DFT results

At the r2SCAN molecular dynamics level, the recoil ejection of SiH from the surface of Si(110) with one chemisorbed hydrogen atom on every atop site (kick 50° from the outward normal at a random open azimuth to the group SiH as a whole, which has 3 Si-Si bonds to the surface and whose Si lies 1.22 Å below the highest atom, 1.25 nm² cell at 0 K, one trajectory after a recoil of 12.64 eV) shows a potential energy gained by the system at time 91.21 fs of 7.14 eV, a potential energy gained by the system at time 120.83 fs of 7.48 eV and a potential energy gained by the system at time 155.54 fs of 8.03 eV.